When Si hopping along Si³⁺-O-Si⁴⁺ at a Si(110)/SiO2 interface, model C (across 34: Si-O-Si 156°) at -4.0% strain is calculated with PET-MAD (a learned potential), the ΔE_f referenced to the same atom in the Si crystal is 4.94 eV and the migration barrier height ΔE_m is 0.527 eV.